When Co5BiO8 in R-3m, rhombohedral is calculated with r2SCAN, the maximum atom-resolved spin moment is 2.680 Bohr magnetons.
When hexagonal WC in P-6m2 (+1.5% biaxial strain in the (11-20) plane, other dimensions held) is calculated with MS-PBEl, the density of states N(E) averaged over approximately EF ± 0.2 eV is 0.138 states/eV per atom, the strain energy per atom is 14.27 meV per atom and the average in-plane stress (tensile positive) is 14.44 GPa.
When Ti3Al3CN5 in P3m1, trigonal is calculated with r2SCAN, the density is 4.674 g/cm3, the average nearest-neighbor distance is 2.066 Å, the cell parameter a is 2.946 Å, the unit-cell edge length c is 14.49 Å and the ⟨dNN⟩ (Al site, 6-fold coordination) is 2.066 Å.
When C18H4F4N4S4 in P-1, triclinic (under 4.5 GPa) is calculated with HSE06+D3, the theoretical minimum direct energy gap is 2.065 eV and the hole eff. mass (directional harmonic avg.) is 1.244 m_e.
We ran HSE06 on Ti4MnAg3 in P4/mmm, tetragonal and found that its theoretical band gap Eg is 0.00 eV.
When SnGe2O4 in Pmc2_1, orthorhombic is calculated with r2SCAN, the electron band mass is 0.63 m_e.
When Rb2TeBr2Cl2I2 in C2/m, monoclinic is calculated with evGW0@r²SCAN, the theoretical band gap Eg is 3.60 eV.
When ScSiO in R-3m, rhombohedral is calculated with PBEsol, the elastic stiffness c44 is 86.62 GPa, the median optical transition energy E_med is 3.389 eV, the ν_VRH is 0.256, the longitudinal acoustic velocity (polycrystalline average) is 8.000 km/s, the transverse acoustic velocity vT in polycrystalline form is 4.579 km/s and the θD from elastic constants is 622.6 K.
When GeSSe in Ima2 is calculated with rVV10 (remark: without LO-TO splitting), the highest Γ-point phonon frequency is 388 cm^-1.
When Zr4MoGa3 in I4/mcm, tetragonal (under 8 GPa) is calculated with r2SCAN, the atomic volume is 17.7 Å^3/atom.
We ran AM05 on Na2SiMoN4 in I-4, tetragonal (biaxially strained by +4.5% in the (001) plane) (remark: doubtful) and found that its hole eff. mass (directional harmonic avg.) is 1.771 m_e.
When CrRuP in Pnma, orthorhombic (under 7.5 GPa) is calculated with PBEsol+DMFT, the largest long-lived d-shell local moment in the paramagnetic state is 2.806 Bohr magnetons and the largest instantaneous d-electron local moment is 3.230 Bohr magnetons.